Simulation summary

La2CrAlO6 in P4/mmm
functional: r2SCAN meta-GGA
remark: not the ground state
volume per atom: 11.3 Å3/atom

V2Rh2GaAl in P-6m2
functional: DFT (PBEsol)
volume per atom: 13.4 Å3/atom